r2SCAN gives Ta3VO10 [Amm2] (strained +1.5% in shear between [001] and [100]) (remark: doubtful) an orientationally averaged effective hole mass (harmonic average) of 4.198 m_0.
RPBE predicts that AlLuO3 [P-3m1] has an orientationally averaged effective hole mass (harmonic average) of 1.010 m_0.
PBE gives YAl2GaN4 [Cmmm] (+3% isotropic strain within the (010) plane) (remark: doubtful) an orientationally averaged effective hole mass (harmonic average) of 0.609 m_0.
PBE predicts that MgZn4O5 [I-4m2] (-4.5% isotropic strain within the (100) plane) has an orientationally averaged effective hole mass (harmonic average) of 0.667 m_0, an elastic strain energy of 32.04 meV/atom and an average in-plane normal stress (+ tensile, − compressive) of -8.840 GPa.
PBE gives ZnSnO3 [R32] an orientationally averaged effective hole mass (harmonic average) of 1.753 m_0, a modulus of rigidity (Hill average) of 50.45 GPa, a VRH-averaged elastic modulus E of 136.2 GPa, a second-order elastic constant C11 of 246.8 GPa and a second-order elastic constant C13 of 93.99 GPa.
LDA gives InAlGa2Se6 [Cm] an orientationally averaged effective hole mass (harmonic average) of 0.800 m_0.
GFN1-xTB (tight binding) predicts that SnSi9 [Cm] has an orientationally averaged effective hole mass (harmonic average) of 0.263 m_0.
SCAN predicts that Na2BiSbO6 [R3] (-0.5% biaxial strain in the (0001) plane) (remark: doubtful) has an orientationally averaged effective hole mass (harmonic average) of 6.725 m_0.
r2SCAN predicts that GaAlAs2 [Cm] has an orientationally averaged effective hole mass (harmonic average) of 0.233 m_0.
PBE+D3(BJ) predicts that Se [P3121] ([11-20] axis strained uniaxially by -2%) has an orientationally averaged effective hole mass (harmonic average) of 0.231 m_0, an elastic strain energy of 0.820 meV/atom and a uniaxial stress (+ tensile, − compressive) of -0.524 GPa. Measurements on unstrained Se (trigonal, P3121) find a hole mass of 1.4 m_e (density-of-states).
GFN1-xTB (tight binding) predicts that γ-Si3N4 [Fd-3m] (+1.2% biaxial strain in the (001) plane) has an orientationally averaged effective hole mass (harmonic average) of 0.877 m_0, an elastic strain energy of 4.070 meV/atom and an average in-plane normal stress (+ tensile, − compressive) of 5.900 GPa.
WC predicts that tetragonal KSbF6 [P42/mcm] (under an applied pressure of 10 GPa) has an orientationally averaged effective hole mass (harmonic average) of 4.375 m_0.
PBE predicts that GeC [P63/mmc] (remark: doubtful) has an orientationally averaged effective hole mass (harmonic average) of 0.496 m_0.
PBE+D3(BJ) gives Bi2Sb2Se3STe2 [Cm] (remark: doubtful) an orientationally averaged effective hole mass (harmonic average) of 0.161 m_0.
PBE predicts that Zn4GeSiO8 [I-4] (remark: doubtful) has an orientationally averaged effective hole mass (harmonic average) of 2.792 m_0.
PBEsol predicts that Ca2PbO4 [Pbam] has an orientationally averaged effective hole mass (harmonic average) of 1.763 m_0.